Simulation summary

compound	functional	remark	result
cubic NbO(110) contact to cubic Ca3BiN(110)	r2SCAN+rVV10 with HSE06 band edges	this method failed a lab check: a barrier's change between two metals on one substrate	n-type barrier height 0.373 eV
cubic Au(111) contact to orthorhombic As2O5(110), coincidence cell 2	r2SCAN+rVV10 with HSE06 band edges	this method failed a lab check: a barrier's change between two metals on one substrate	n-type barrier height 1.67 eV; p-type barrier height 2.12 eV